crystal, symmetry, system, method, remark, specific surface energy [J m-2], expt.
(110) TiNiCu surface, "I4mm, #107", 8.7 Å film, DFT (PBE), doubtful: it includes the strain energy of another functional's geometry, 1.92, -
(112̄0) TiNiSi₄ surface, "R3̄m, #166", 7.3 Å film, DFT (PBE), doubtful: it includes the strain energy of another functional's geometry, 1.41, -
(111) fcc Cu surface, -, 10.3 Å film, DFT (r2SCAN), doubtful: it includes the strain energy of another functional's geometry, 1.54, Cu (Fm-3m): mean surface energy = 1.65 J/m² (solid-vapor)
(100) InGa₂Sb₃ surface, "I4̄m2, #119", 6.6 Å film, DFT (LDA), -, 0.62, -
(100) GaAlWO₆ surface, "P4̄2₁m, #113", 6.9 Å film, DFT (PBE), -, 0.98, -
(112̄0) CaBe₂As₂ surface, "P3̄m1, #164", 7.7 Å film, DFT (r2SCAN), -, 0.70, -
(100) Ti₂SiGe surface, "C2/m, #12", 4.3 Å film, DFT (LDA), -, 1.23, -
(101̄0) GaAl₅N₆ surface, "P31m, #157", 14.1 Å film, DFT (PBE), -, 2.20, -
(010) SnSiO₄ surface, "Cmmm, #65", 9.8 Å film, PBE+D3(BJ), doubtful: it includes the strain energy of another functional's geometry, 1.61, -
(112̄0) In₃GaP₄ surface, "R3m, #160", 10.2 Å film, PBE+D3, doubtful: it includes the strain energy of another functional's geometry, 0.78, -
FeNiB2, P21/m, "(010) surface, 4.5 Å film", DFT (PBEsol), doubtful, 3.33, -
(010) Mg₂ZnO₃ surface, "Immm, #71", 4.2 Å film, PET-OMAD-S (machine-learned potential), -, 0.90, -
(100) TiNiSi₂ surface, "Pmn2₁, #31", 5.7 Å film, DFT (LDA), doubtful: it includes the strain energy of another functional's geometry, 1.81, -
(001) rock-salt MgO surface, -, 4.2 Å film, PW91, -, 0.89, "surface energy = 1.2 J/m² ((001) face, extrapolated to 0 K)"
In5As3Sb2, I-4m2, "(100) surface, 4.4 Å film", DFT (PBEsol), -, 0.42, -
W2Mo, I4/mmm, "(001) surface, 18.9 Å film", WC, doubtful: it includes the strain energy of another functional's geometry, 4.30, -
(001) B19 TiPt surface, "Pmma, #51", 19.3 Å film, MACE-MPA-0 (machine-learned potential), -, 1.69, -
Pt2Al3, P-3m1, "(10-10) surface, 7.3 Å film", DFT (PBE), doubtful: it includes the strain energy of another functional's geometry, 1.79, -
(110) In₂BrI surface, "Amm2, #38", 9.8 Å film, optB88-vdW, -, 0.24, -
(100) AgCuS surface, "Cmcm, #63", 5.8 Å film, PET-OMat-S (machine-learned potential), -, 0.21, -
CuTe, Fm-3m, "(110) surface, 3.8 Å film", DFT (PBEsol), -, 0.65, -
(001) GeSiO₄ surface, "P2₁, #4", 14.3 Å film, MACE-MPA-0 (machine-learned potential), -, 1.39, -
Ta2O5, Pmmn, "(010) surface, 19.5 Å film", DFT (PBEsol), -, 0.75, -
(112̄0) delta-WN surface, -, 8.6 Å film, revPBE, doubtful: it includes the strain energy of another functional's geometry, 1.64, -